crystal	symmetry	method	maximum dynamically screened moment of a d shell in the paramagnetic state [μ_B]	largest instantaneous d-electron local moment [μ_B]	QP mass enhancement
Ni2Se3	P21/m	PBEsol+DMFT	0.138	1.086	1.262
Co3Ru7	C2/m	PBEsol+DMFT	0.255	1.578	1.338